EAM (force field) predicts that CoCu2 (I4/mmm) has a shear modulus (Hill average) of 56.43 GPa, a Young's modulus (Hill average) of 147.7 GPa, an elastic constant C11 of 234.5 GPa, an elastic constant C12 of 51.01 GPa, an elastic constant C13 of 106.2 GPa and an elastic constant C33 of 162.3 GPa. SevenNet-l3i5 (machine-learned potential) predicts that Ba2CaTaO6 (C2/m) has a volume of 15.8 Å³/atom.